Simulation summary

rutile-type SiO2 / diffusion Monte Carlo on cohesion (with LDA's fixed nodes, against r2SCAN) / DMC correction to the cohesive energy: 0.04 eV atom⁻¹
AgAlSeS (Cc, #9) / DFT-r2SCAN / E_form: -0.82 eV atom⁻¹
inverse spinel NiFe2O4 (Imma, #74) / r2SCAN+U / cell volume per atom: 10.4 Å3/atom
BeCdGe2As4 (I-4, #82) / DFT-r2SCAN / electronic dielectric permittivity εel (r2SCAN meta-GGA): 13.08